Simulation summary

With r2SCAN+rVV10, we obtain for the reaction Ga(C2H5)2* → GaC2H5* + H* + C2H4(g) (β-hydride elimination; the group's β H atom goes to a surface Ga atom that is three or more bonds from its site) at two bonded surface atoms (Ga-H and P-Ga(C2H5)2) on otherwise clean GaP(110) (1.25 nm² supercell) a length of the new H-Ga bond in the product of 1.99 Å.